DFT results

Cu6Se3SCl4 [R3]; WC (remark: doubtful: it includes the strain energy of another functional's geometry); ΔE_mix vs. I213 Cu₃Se₂Cl₂ and I213 Cu₃S₂Cl₂: -0.329 meV atom⁻¹